Simulation summary

When Y4InSe3 (I4/mmm) is calculated with HSE06, the E_form is -1.65 eV/atom.

When Tl2ZnF4 (No. 139) is calculated with r2SCAN, the E_form is -2.22 eV/atom.

We ran vdW-DF2 on CaAg2SnS4 (No. 121) (remark: doubtful: it includes the strain energy of another functional's geometry) and found that its E_form is -0.81 eV/atom.

We ran PBEsol on SnTe (No. 194) and found that its E_form is -0.24 eV/atom. As measured, SnTe (cubic, Fm-3m) has a formation enthalpy of -61.1 kJ/mol.

We ran LDA on BaSr4Ca (No. 123) (remark: doubtful: it includes the strain energy of another functional's geometry) and found that its E_form is 0.06 eV/atom.

We ran r2SCAN+D3(BJ) on ZrTeS4 (No. 12) and found that its E_form is -0.94 eV/atom.

When Ti3MoZn2 (No. 65) is calculated with PBEsol, the E_form is -0.22 eV/atom.

When In5SbTe9 (No. 157) is calculated with mBEEF (remark: doubtful: it includes the strain energy of another functional's geometry), the E_form is -0.26 eV/atom.

We ran PBEsol on PuAl4 (No. 74) (remark: not the ground state) and found that its E_form is -0.31 eV/atom. Experiment gives it a formation enthalpy of -181 kJ/mol.

We ran OFR2 on spinel NiRh2S4 (remark: doubtful: it includes the strain energy of another functional's geometry) and found that its E_form is -0.60 eV/atom.

When PdPt3S8 (No. 12) is calculated with PBEsol, the E_form is -0.21 eV/atom.

We ran WC on ordered In0.5Al0.5P0.25As0.75 (No. 156) (remark: doubtful: it includes the strain energy of another functional's geometry) and found that its E_form is -0.32 eV/atom.

We ran HSE06 on WSiC2 (R3m) (remark: doubtful: it includes the strain energy of another functional's geometry) and found that its E_form is 0.26 eV/atom.

When Ti2Ru4PtAl3 (No. 160) is calculated with HSE06 (remark: doubtful: it includes the strain energy of another functional's geometry), the E_form is -1.10 eV/atom.

We ran optB86b-vdW on TiAg2 (P6/mmm) (remark: doubtful: it includes the strain energy of another functional's geometry) and found that its E_form is 0.06 eV/atom.

When ordered In0.2Al0.8As0.2Sb0.2P0.6 (No. 8) is calculated with r2SCAN, the E_form is -0.53 eV/atom.

When Pb4SnS5 (No. 87) is calculated with r2SCAN, the E_form is -0.63 eV/atom.

When ordered HgGeP0.5As1.5 (No. 5) is calculated with r2SCAN, the E_form is 0.00 eV/atom.

We ran LDA on SrS2 (No. 15) (remark: doubtful: it includes the strain energy of another functional's geometry) and found that its E_form is -1.56 eV/atom.

We ran r2SCAN+rVV10 on AgBO2 (No. 15) (remark: doubtful: it includes the strain energy of another functional's geometry) and found that its E_form is -1.64 eV/atom.

When Ca2BiSb (No. 160) is calculated with MS-B86bl (remark: doubtful: it includes the strain energy of another functional's geometry), the E_form is -0.76 eV/atom.

When a free-standing 2D crystal of VSn2S4Se2 (No. 12) (1 layer) is calculated with r2SCAN+D3(BJ), the E_form is -0.55 eV/atom.

We ran PBEsol on BaCuBiTe3 (No. 11) and found that its E_form is -0.68 eV/atom.

When Ga4Al4N7As (No. 8) is calculated with HSE06, the E_form is -0.74 eV/atom.